According to DFT-r2SCAN, Ge on N's site in wurtzite GaN in P63mc (net spin 0 μB at charge +5 and 1 μB at charge +4, in a metastable form at charge +5) (remark: it has rearranged away from the named sites; the same atoms are lower as another defect; one charge is never the lowest (negative U); an unsure charge correction; one charge would lose its carrier to a band; this method missed its lab check) has a transition level ε(5+/4+) measured from the VBM of -0.61 eV and a transition level ε(5+/4+) measured down from the CBM of 2.97 eV. According to r2SCAN with HSE06 band edges, a Zr_Be center in alpha-beryllium monoxide (remark: less sure for a partly filled d or f shell; a charge may not be stable; the host's gap may be too narrow) has a transition level ε(0/-) measured from the VBM of 8.30 eV, a transition level ε(0/-) measured down from the CBM of 1.26 eV, a transition level ε(-/2-) measured from the VBM of 8.50 eV and a transition level ε(-/2-) measured down from the CBM of 1.06 eV. At the DFT-HSE06 level, a Ti_i center in α-gallium sesquioxide (remark: a lower state may be missing; less sure for a partly filled d or f shell; a charge may not be stable; the host's gap may be too narrow; this method missed its lab check) shows a transition level ε(3+/2+) measured from the VBM of 3.67 eV and a transition level ε(3+/2+) measured down from the CBM of 0.97 eV. According to r2SCAN with HSE06 band edges, a Cr_Si center in α-trisilicon tetranitride (at the 6c position, 4 × N at ⟨d⟩ = 1.74 Å) (remark: a lower state may be missing; less sure for a partly filled d or f shell; the host's gap may be too narrow; this method missed its lab check) has a transition level ε(-/2-) measured from the VBM of 4.88 eV and a transition level ε(-/2-) measured down from the CBM of 1.26 eV. At the DFT-HSE06 level, a Sb_S center in 2H-moly disulfide in P63/mmc (remark: may be too deep; not checked against measurements) shows a transition level ε(0/-) measured from the VBM of 0.11 eV and a transition level ε(0/-) measured down from the CBM of 1.34 eV. According to dielectric-dependent range-separated hybrid r2SCAN, Ru_Mo in free-standing monolayer 2H-MoTe2 (remark: such values missed their lab check) has a transition level ε(+/0) measured from the VBM of 0.75 eV, a transition level ε(+/0) measured down from the CBM of 1.15 eV, a position of the +1/0 defect transition level relative to E_vac of -4.65 eV, a transition level ε(0/-) measured from the VBM of 1.43 eV, a transition level ε(0/-) measured down from the CBM of 0.47 eV and a position of the 0/-1 defect transition level relative to E_vac of -3.97 eV. According to r2SCAN+rVV10, C substitutional at the Cl site of freestanding single-layer BiOCl (remark: one charge is never the lowest in HSE06 (negative U); such values missed their lab check) has a transition level ε(-/2-) measured from the VBM of 2.17 eV, a transition level ε(-/2-) measured down from the CBM of 1.03 eV and a position of the -1/-2 defect transition level relative to E_vac of -5.54 eV. At the DD-RSH-CAM level, a B_O center in MgO (magnesium monoxide) in Fm-3m (remark: the host's gap may be too wide) shows a transition level ε(-/2-) measured from the VBM of 7.22 eV, a transition level ε(-/2-) measured down from the CBM of 1.31 eV, a transition level ε(2-/3-) measured from the VBM of 8.07 eV and a transition level ε(2-/3-) measured down from the CBM of 0.45 eV. According to DD-r2SCAN, a W_i center in 4H-carborundum in P63mc (total magnetic moment 1 μB for q = +3 and 0 μB for q = +2) has a transition level ε(3+/2+) measured from the VBM of 0.70 eV and a transition level ε(3+/2+) measured down from the CBM of 2.80 eV. According to DFT-HSE06, a W_Dy center in Dy2O3 (dysprosium sesquioxide) in Ia-3 (Wyckoff 8a site, 6-fold coordinated by O, mean neighbour distance 2.28 Å) (remark: spin-orbit coupling matters here, and is left out; less sure for a partly filled d or f shell; the host's gap may be too narrow) has a transition level ε(3+/2+) measured from the VBM of 2.71 eV, a transition level ε(3+/2+) measured down from the CBM of 2.76 eV, a transition level ε(2+/+) measured from the VBM of 3.53 eV, a transition level ε(2+/+) measured down from the CBM of 1.94 eV, a transition level ε(+/0) measured from the VBM of 4.13 eV and a transition level ε(+/0) measured down from the CBM of 1.34 eV. At the DD-RSH-CAM level, Ti on Al's site in AlSb in F-43m (remark: spin-orbit coupling matters here, and is left out; less sure for a partly filled d or f shell; this method missed its lab check) shows a transition level ε(0/-) measured from the VBM of 0.83 eV and a transition level ε(0/-) measured down from the CBM of 0.96 eV. At the DFT-HSE06 level, a Ru_Ba center in tetragonal barium metatitanate in P4mm (remark: the perfect host is probably unstable at 0 K; less sure for a partly filled d or f shell; a charge may not be stable; an unsure finite-size correction; the carriers may be the host's own; the host's gap is unsure) shows a transition level ε(6+/5+) measured from the VBM of 0.19 eV and a transition level ε(6+/5+) measured down from the CBM of 3.18 eV. According to r2SCAN+rVV10, F-for-Se substitution in a freestanding 1T-phase HfSe2 monolayer (remark: a shallow level, mostly set by the cell's size; depends on the cell's size; such values missed their lab check) has a transition level ε(+/0) measured from the VBM of 0.78 eV, a transition level ε(+/0) measured down from the CBM of 0.17 eV and a position of the +1/0 defect transition level relative to E_vac of -5.11 eV. At the DFT-HSE06 level, a P_Sb center in antimonselite (diantimony triselenide) (at the 4c position, 6 × Se at ⟨d⟩ = 2.95 Å) (remark: a charge may not be stable) shows a transition level ε(0/2-) measured from the VBM of 1.31 eV and a transition level ε(0/2-) measured down from the CBM of 0.15 eV. According to DD-RSH-CAM, a P_Al center in alpha-aluminum(III) oxide in R-3c (remark: a charge may not be stable; the host's gap may be too wide) has a transition level ε(2-/3-) measured from the VBM of 8.29 eV, a transition level ε(2-/3-) measured down from the CBM of 1.69 eV, a transition level ε(3-/4-) measured from the VBM of 8.45 eV and a transition level ε(3-/4-) measured down from the CBM of 1.53 eV. At the DFT-HSE06 level, a Sr_Ge center in GeSi3 in P-4m2 (ordered alloy) (remark: a charge may not be stable; this method missed its lab check) shows a transition level ε(-/2-) measured from the VBM of 0.81 eV and a transition level ε(-/2-) measured down from the CBM of 0.11 eV.